{"formula": "Al3Ga2PSb4", "sg": "Cm, #8", "case": "point defect Sb_Al⁰ (next to 3 P and 1 Sb), relative to the pure elements, supercell of 30 atoms", "xc": "DFT (PBEsol)", "formation energy [eV]": 1.1}
{"formula": "BrINi", "sg": "R3m, #160", "case": "point defect H_i⁰, relative to the pure elements, supercell of 24 atoms", "xc": "DFT (LDA)", "remark": "doubtful: it includes the strain energy of another functional's geometry", "formation energy [eV]": 0.0}
{"formula": "CdPd5Se", "sg": "P4/mmm, #123", "case": "point defect Se_Cd⁰, relative to the pure elements, supercell of 28 atoms", "xc": "PET-OMat-S (machine-learned potential)", "formation energy [eV]": 1.2}
{"formula": "Pb5S3Se2", "sg": "C2/m, #12", "case": "point defect V_Pb⁰ (site 2 of 3), relative to the pure elements, supercell of 30 atoms", "xc": "SevenNet-l3i5 (machine-learned potential)", "formation energy [eV]": 1.4}
{"formula": "Mg2BiSb3O12", "sg": "Cmm2", "case": "neutral Mg vacancy (site 1 of 2), 36-atom cell, from the pure elements", "xc": "PBEsol+D3(BJ)", "remark": "doubtful: it includes the strain energy of another functional's geometry", "formation energy [eV]": 10.4}
{"formula": "CoCuSi4", "sg": "R-3m, #166", "case": "point defect V_Cu⁰, relative to the pure elements, supercell of 24 atoms", "xc": "DFT (PBE)", "formation energy [eV]": 0.7}
{"formula": "GeO6Si2", "sg": "C2, #5", "case": "point defect V_Ge⁰, relative to the pure elements, supercell of 36 atoms", "xc": "PET-OMat-S (machine-learned potential)", "formation energy [eV]": 12.4}
{"formula": "LiAlO2", "sg": "P41212", "case": "neutral Al vacancy, 32-atom cell, from the pure elements", "xc": "DFT (PBEsol)", "formation energy [eV]": 13.2}
{"formula": "HfZr3O8", "sg": "Amm2", "case": "neutral Zr vacancy (site 2 of 2), 24-atom cell, from the pure elements", "xc": "rSCAN", "remark": "doubtful: it includes the strain energy of another functional's geometry", "formation energy [eV]": 18.6}
{"formula": "Si4Ti3W", "sg": "Pmm2, #25", "case": "point defect N_i⁰, biaxial strain: -0.5%, strain plane: (001) ({10-10} in the hexagonal basis), cell size: 32 atoms, reference: pure elements", "xc": "DFT (PBE)", "formation energy [eV]": -0.8}
{"formula": "InNa3O2", "sg": "Pmmm, #47", "case": "point defect V_In⁰, relative to the pure elements, supercell of 24 atoms", "xc": "MACE-MPA-0 (machine-learned potential)", "formation energy [eV]": 0.4}
{"formula": "GeSi", "sg": "Pmma, #51", "case": "point defect Ge_Si⁰, Ge-rich environment, 32 atoms per supercell", "xc": "SevenNet-l3i5 (machine-learned potential)", "formation energy [eV]": 0.0}